Computed values

## orthorhombic ZrTi2VSi4 [No. 25]
PET-MAD-S 1.6 (machine-learned potential) results
lowest optical phonon at the zone centre (negative if imaginary): 17.97 cm⁻¹

## rhombohedral In2PSb [No. 160]
LDA results
lowest optical phonon at the zone centre (negative if imaginary): 40.17 cm⁻¹

## Sr4Nb2O9 [P-3m1]
SevenNet-l3i5 (machine-learned potential) results
lowest optical phonon at the zone centre (negative if imaginary): -173.2 cm⁻¹

## rhombohedral Pb2CGe [No. 160]
WC results
lowest optical phonon at the zone centre (negative if imaginary): 37.54 cm⁻¹

## CaTiO3 [Pm-3m], on the lattice of SrTiO3
PBEsol results
lowest optical phonon at the zone centre (negative if imaginary): -160.8 cm⁻¹

## InTe [P63/mmc], -3.6% biaxial strain in the (0001) plane
PBEsol+D3(BJ) results
lowest optical phonon at the zone centre (negative if imaginary): 19.96 cm⁻¹

## hexagonal SnGe [No. 186], uniaxial strain ε = +1.2% along [0001]
MACE-MPA-0 (machine-learned potential) results
lowest optical phonon at the zone centre (negative if imaginary): 47.56 cm⁻¹

## digallium trisulfide, two-dimensional crystal
PET-OMat-S (machine-learned potential) results
lowest optical phonon at the zone centre (negative if imaginary): -168.3 cm⁻¹